1. HfSiO4 [Cmmm], (010) surface, 6.6 Å film: GGA-PBE surface energy 0.91 J/m2
2. PdNiSi [P-62m], (10-10) surface, 10.6 Å film: PET-OMat-S (machine-learned potential) surface energy 1.67 J/m2
3. trigonal TaWMo [No. 156], (11-20) slab, 6.8 Å thick: EAM (force field) surface energy 2.29 J/m2
4. monoclinic ordered YGa0.5Al0.5N2 [No. 8], (010) slab, 5.2 Å thick: GGA-PBEsol surface energy 1.10 J/m2
5. trigonal ZrTaN2 [No. 164], (10-10) slab, 10.4 Å thick: optB88-vdW (remark: doubtful: it includes the strain energy of another functional's geometry) surface energy 1.96 J/m2
6. orthorhombic CoPt2Cu [No. 47], (110) slab, 8.6 Å thick: EAM (force field) surface energy 2.40 J/m2
7. LuAl3 [P63/mmc], (0001) surface, 6.9 Å film: PET-MAD-S 1.6 (machine-learned potential) surface energy 1.29 J/m2
8. WMo2 [Fmmm], (010) surface, 6.7 Å film: GGA-PBEsol surface energy 3.35 J/m2
9. ReSTe [F-43m], (001) surface, 10.0 Å film: GGA-PBE (remark: doubtful: it includes the strain energy of another functional's geometry) surface energy 0.47 J/m2
10. orthorhombic ordered Ga0.6Al0.4P0.2Sb0.8 [No. 44], (100) slab, 4.2 Å thick: GGA-PBE (remark: doubtful: it includes the strain energy of another functional's geometry) surface energy 0.42 J/m2
11. tetragonal Pb4SnSe5 [No. 139], (110) slab, 9.1 Å thick: r²SCAN (remark: doubtful: it includes the strain energy of another functional's geometry) surface energy 0.27 J/m2
12. tetragonal Ti2HfCN2 [No. 139], (110) slab, 4.4 Å thick: GGA-PBEsol (remark: doubtful: it includes the strain energy of another functional's geometry) surface energy 1.77 J/m2
13. orthorhombic MgPb [No. 51], (100) slab, 10.7 Å thick: GGA-PBEsol surface energy 0.45 J/m2
14. alpha-cristobalite GeO2 [No. 92], (100) slab, 7.5 Å thick: SevenNet-l3i5+D3(BJ) (machine-learned potential) surface energy 0.63 J/m2
15. α-CsCl [No. 221], (110) slab, 11.2 Å thick: LDA surface energy 0.24 J/m2
16. rutile-type ZrO2 [No. 136], (100) slab, 9.7 Å thick: GGA-PBE surface energy 1.11 J/m2; vs measured: ZrO2 (phase not stated): mean surface energy = 0.6 J/m²
17. hexagonal Sb2InP3 [No. 187], (11-20) slab, 7.0 Å thick: MACE-MPA-0 (machine-learned potential) surface energy 0.05 J/m2
18. monoclinic ordered W0.5Mo0.5Si2 [No. 12], (100) slab, 3.9 Å thick: revPBE (remark: doubtful: it includes the strain energy of another functional's geometry) surface energy 2.37 J/m2
19. tetragonal HfPtBi [No. 107], (110) slab, 7.2 Å thick: SevenNet-0 (machine-learned potential) surface energy 0.76 J/m2
20. CuPt-ordered GaP0.5As0.5, (11-20) slab, 11.8 Å thick: GGA-PBE surface energy 0.63 J/m2
21. hexagonal NiCu [No. 187], (11-20) slab, 4.9 Å thick: GGA-PBEsol surface energy 2.35 J/m2
22. rhombohedral ordered Ga0.5Al0.5P [No. 160], (11-20) slab, 3.9 Å thick: PET-MAD-S 1.6 (machine-learned potential) surface energy 0.76 J/m2
23. monoclinic Li3Zn2SbO6 [No. 12], (010) slab, 13.4 Å thick: PET-MAD-S 1.6+D3(BJ) (machine-learned potential) surface energy 1.40 J/m2
24. CsSrBr3 [Pnma], (001) surface, 12.1 Å film: WC (remark: doubtful: it includes the strain energy of another functional's geometry) surface energy 0.25 J/m2